Calculated properties

Sc₄Pt₃Ga (R3̄m, rhombohedral), In-for-Ga substitution, site fraction 1/4 by r²SCAN+SOC => density of states within about 0.4 eV of the Fermi level 0.570 states/eV per atom
HfTiNi₂Si₈ (P1, triclinic), neutral vacancy on the Si sublattice (site 7 of 8), vs. pure elements, 36 atoms/cell by r²SCAN => formation energy 1.27 eV
Sr₂Ir₂Sn (C2/c, monoclinic), (100) surface, d_slab = 9.9 Å by HISS (remark: doubtful: it includes the strain energy of another functional's geometry) => surface energy 1.36 J/m²
Pt₄Pd₃ (Immm, orthorhombic), neutral vacancy on the Pt sublattice (next to 5 Pd and 7 Pt), 35 atoms per supercell by r²SCAN => density of states within about 0.4 eV of the Fermi level 1.512 states/eV per atom
Nb₃MoN₄ (P6̄m2, hexagonal), neutral vacancy on the Nb sublattice (site 1 of 2), vs. pure elements, 32 atoms/cell by GGA-PBEsol => formation energy 2.28 eV
TaNO (C2/m) by LDA (remark: doubtful) => mean electron effective mass 1.09 electron masses
ScMnFe4 (F-43m), Ru substituting for Fe, 1 in 16 by HSE06 => density of states within about 0.4 eV of the Fermi level 0.626 states/eV per atom, spin polarisation near the Fermi level -53.32 %, net spin moment of the cell 56.39 μB, largest spin moment on one atom 4.226 μB
MnV₂Co₆Ge₃ (Immm, orthorhombic) by r²SCAN => mean distance from V to its 8 nearest neighbours 2.462 Å